We ran HSE06+D3(BJ) on substitutional vanadium on the titanium site in TiSe$_{2}$O$_{6}$ (R3) (on 1 of 4 sublattice sites) (remark: doubtful: it includes the strain energy of another functional's geometry) and found that its substitution energy is 2.35 eV.
When Ga2B5P6Sb (R3m) is calculated with HSE06, the calculated widest gap in the density of states around E$_{F}$ is 0.647 eV and the calculated gap between the highest occupied and lowest unoccupied levels is 0.647 eV.
We ran HSE06 on Ge substituting for N in La4N2Se3 (C2/c) (12.5% Ge) and found that its calculated gap between the highest occupied and lowest unoccupied levels is 0.948 eV, its net magnetic moment of the simulation cell (spin only) is 1 μ_B and its maximum site-projected spin moment is 0.361 μ_B.
We ran r2SCAN+SOC on a neutral Mo-on-W antisite (site 2 of 2) in TiW2MoAl12 (Pmm2) (32-atom cell) and found that its density of electronic states g(E) within roughly 0.4 eV on either side of the Fermi level is 0.360 states/eV per atom.
We ran optB88-vdW on the (100) surface of LaIrSn3 (I4mm) (4.8 Å film) and found that its vacuum work function is 4.05 eV.
When the (100) surface of Ba2As (I4/mmm) (12.3 Å film) is calculated with HSEsol, the calculated band-gap energy is 0.00 eV.
We ran evGW@r2SCAN on Zn$_{2}$Si$_{2}$AsP$_{3}$ (C2) and found that its calculated band-gap energy is 1.96 eV.
When FePt$_{4}$ (100) (I4/m) (6.1 Å thin film) is calculated with HSE06 (remark: doubtful: it includes the strain energy of another functional's geometry), the surface energy σ is 2.16 J m⁻².
When Ti$_{2}$VGe$_{2}$ (P4/mbm) is calculated with PBEsol (remark: without LO-TO splitting), the highest Γ-point phonon frequency is 343 cm⁻¹.
We ran optB86b-vdW on In$_{2}$Al$_{4}$N$_{3}$P$_{3}$ (Cm) and found that its density of electronic states g(E) within roughly 0.4 eV on either side of the Fermi level is 0.104 states/eV per atom.
When substitutional tellurium on the antimony site (TeSb) (site 4 of 4) in CdIn$_{4}$Sb$_{4}$S (Cm) (on 1 of 12 sublattice sites) is calculated with r2SCAN (remark: doubtful), the cell length c is 18.50 Å.
When SrBeSbH (11$\bar{2}$0) (P3m1) (12.6 Å thin film) is calculated with r2SCAN+D3(BJ)-ATM, the calculated minimum direct band gap is 1.802 eV.
We ran PET-OMat-S (machine-learned potential) on Ba$_{3}$SrNi$_{2}$H$_{8}$ (Amm2) and found that its Voigt–Reuss–Hill shear modulus is 14.33 GPa, its E$_{VRH}$ is 37.01 GPa, its maximum phonon frequency at Γ (simulation cell) is 1721 cm⁻¹, its mixing enthalpy with respect to I4/mmm Sr$_{2}$NiH$_{4}$ and I4/mmm Ba$_{2}$NiH$_{4}$ is 6.776 meV per atom, its ν (Hill average) is 0.292 and its polycrystalline longitudinal elastic wave velocity v$_{l}$ is 3.330 km s⁻¹.
We ran HSE06 on substitutional phosphorus on the antimony site (PSb) (site 2 of 4) in In$_{4}$AlAsSb$_{4}$ (Imm2) (on 1 of 12 sublattice sites) and found that its calculated widest gap in the density of states around E$_{F}$ is 0.565 eV and its calculated gap between the highest occupied and lowest unoccupied levels is 0.565 eV.
We ran HSE06 on AgCu$_{4}$ (100) (P4/nmm) (10.8 Å thin film) and found that its density of electronic states g(E) within roughly 0.2 eV on either side of the Fermi level is 0.238 states/eV per atom.
When Cu substituting for Ni (site 2 of 3) in MgHf2Ni9 (C2/m) (1 in 27) is calculated with PBEsol, the cell parameter a is 8.247 Å, the b is 4.762 Å, the cell length c is 8.252 Å, the average distance from the dopant site to its 6 nearest neighbors is 2.425 Å and the relative change in mean atomic volume is 0.271 %.